compound; space group; system; functional; result
Rb2RuNOF5; I4mm; -; optB86b-vdW; net magnetic moment 0.0 μB/atom
SrAlGeO3(BO3); R-3; -; r2SCAN meta-GGA; net magnetic moment 0.0 μB/atom
Li4CuZnSi2; P-4m2; -; r2SCAN, from the optical spectrum; plasma energy of the free electrons 5.48 eV
CaPt3O6; Immm; (031) surface plane; r2SCAN meta-GGA; surface energy 1.2 J/m2
CaYHf2N4; Imma; -; r2SCAN meta-GGA; "shear modulus 157 GPa; Young's modulus 376 GPa"
HgGa2GeAs4; I-42m; -; HSE06 hybrid DFT; formation energy -0.2 eV/atom
HgZn10Tl; I4_1/amd; (100) surface plane; DFT (PBEsol); surface energy 0.8 J/m2
CaCrTi(PO4)3; R3c; -; r2SCAN+U; "shear modulus 66 GPa; Young's modulus 172 GPa"
CuPdTe; Pnma; -; r2SCAN meta-GGA; "spin polarisation of the current, negative for the minority spin 0.00 %; lowest plasma frequency of any direction 3.51 eV; highest plasma frequency of any direction 4.43 eV; resistivity times mean free path 15.7 10⁻¹⁶ Ω m²; resistivity times mean free path, along the best axis 12.5 10⁻¹⁶ Ω m²; resistivity times mean free path, along the worst axis 18.8 10⁻¹⁶ Ω m²"
CdZn2Se3; Cmc2_1; -; HSE06 hybrid DFT; calculated band gap 2.1 eV
CuAlGeSiN4; Pc; -; r2SCAN meta-GGA; volume 10 Å³/atom
LaAcAl2O6; P4/mmm; (110) surface plane; r2SCAN meta-GGA; ionization energy 6.2 eV
rock-salt ScN; -; -; HSE06 hybrid DFT; net magnetic moment 0.0 μB/atom
Ti2NiB2; Cmmm; -; r2SCAN meta-GGA; volume 10 Å³/atom
SrLaSn2SiP3S12; P1; -; r2SCAN meta-GGA; net magnetic moment 0.0 μB/atom
Li2In4AlAs3Se4; I-4m2; (101) surface plane; r2SCAN+rVV10; surface energy 0.7 J/m2
TiTa3Al3; P-6m2; -; r2SCAN meta-GGA; net magnetic moment 0.0 μB/atom
ThCuPSe; P3m1; -; HSE06 hybrid DFT; calculated least direct gap 2.28 eV
InBO2; P-6m2; -; r2SCAN+rVV10; calculated Kane energy of the transition across the least direct gap 1.93 eV
LaBi2Te4I; P3m1; (0001) surface, another cut; r2SCAN+rVV10; surface energy 0.1 J/m2
CuAlGe2P4; I-4; -; r2SCAN with the gap of HSE06, with independent particles; "film's extinction coefficient k at 365 nm 1.60; film's refractive index n at 365 nm 3.83"
PbHgS2; C2/m; -; DFT (PBEsol); "shear modulus 19 GPa; Young's modulus 49 GPa"
K6AlAs2; Ibam; wavelength: 555, thickness: 200; r2SCAN meta-GGA; "yellowness b* 15; chroma C* 15; share of sunlight that a flat surface absorbs 72 %; transmittance of daylight through a film 200 nm thick 2 %; width of the hyperbolic range of photon energy 0.41 eV; contrast of the reflectance between polarisations at 555 nm 16 points"
Ge3N4; I-43d; -; HSE06 with spin-orbit coupling where it matters, over all directions; mean electron effective mass 0.25 m_e